DFT results

When monoclinic (P21/c) HfO2 with Nb on 6.25% of the cation sites and N on 3.12% of the anion sites (stress-free, one quasi-random Hf30Nb2O62N2 cell) is calculated with r²SCAN+rVV10, the Nb effective coordination number is 6.3, the average bond distance of Nb to its bonded neighbors is 2.054 Å, the Hf effective coordination number is 6.7, the average bond distance of Hf to its bonded neighbors is 2.126 Å, the O effective coordination number is 3.4 and the average bond distance of O to its bonded neighbors is 2.123 Å.